| Compound | Symmetry | System | Method | Remark | Result |
|---|---|---|---|---|---|
| In$_4$Pt$_3$ | R-3m, #166 | neutral interstitial platinum, 28-atom cell | r2SCAN | - | largest atomic shift in the host crystal 0.213 angstrom |
| α-NiMoO4 | C2/m | Cd substituting for Ni (site 1 of 2), 1 in 4 | WC | - | total spin magnetic moment of the cell 6 Bohr magnetons; largest on-site spin moment 1.565 Bohr magnetons |
| Cu$_5$CoY$_6$ | C2/m, #12 | - | AM05 | - | density of electronic states g(E) within roughly 0.4 eV on either side of the Fermi level 0.731 states/eV per atom |
| ThCr2Si2-type Rh$_2$BaAs$_2$ (101) | - | 3.8 Å film | PET-MAD-S 1.6 (machine-learned potential) | - | surface energy σ 0.97 J/m2 |
| MnNa$_2$SiSe$_4$ | P-4, #81 | neutral missing manganese atom (site 2 of 2), 32-atom cell, from the pure elements | r2SCAN+rVV10 | doubtful: it includes the strain energy of another functional's geometry | formation enthalpy 3.07 eV |
| Sr$_2$Cs$_2$STe$_2$ | C2/m, #12 | - | HSE06 | - | formation enthalpy -1.55 eV/atom |
| Ag5Al3 | - | (100) film, about 9 Å thick ({103} on the underlying tetragonal axes) | r2SCAN | - | vacuum work function 4.31 eV |
| Sn$_2$La$_2$Sr (100) | P4/mbm, #127 | 9.0 Å film | r2SCAN | - | density of electronic states g(E) within roughly 0.2 eV on either side of the Fermi level 0.905 states/eV per atom |
| MoV3S8 | P1 | As substituting for S (site 5 of 8), 1 in 16 | HSE06+D3(BJ) | - | total spin magnetic moment of the cell 6.577 Bohr magnetons; largest on-site spin moment 1.212 Bohr magnetons |
| NiAl2O4 | I41/amd | W substituting for Ni, 1 in 4 | r2SCAN | doubtful: it includes the strain energy of another functional's geometry | substitution energy 1.73 eV |
| MnTaTi | I4mm, #107 | - | PBEsol | - | Debye temperature from elastic wave velocities 364.0 K |
| BiCdS$_2$Cl | C2/m, #12 | - | HSE06 | - | theoretical smallest direct gap 2.611 eV |
| RhZrMg (001) | Pnma, #62 | 16.3 Å film | r2SCAN | - | average distance from each atom to its closest neighbor 2.625 angstrom; film thickness t from the outermost nuclear positions 14.59 angstrom; minimum distance between any two atoms 2.455 angstrom |
| CsKMgPb | Ama2 | Na substituting for K, 1 in 8 | HSE06 | - | theoretical widest band gap in the vicinity of the Fermi level 0.268 eV; theoretical HOMO-LUMO energy gap ΔE$_{HL}$ 0.268 eV |
| Ge$_2$Bi$_2$Se$_5$ | P-3m1, #164 | sheet, 2 layers | LDA | - | cleavage energy E$_{cl}$ 0.35 J/m2 |
| TiLa$_3$Sb$_5$ | P6$_3$/mcm, #193 | arsenic replacing antimony (8-fold site), 1 in 20 | PBEsol | - | substitution energy -0.14 eV |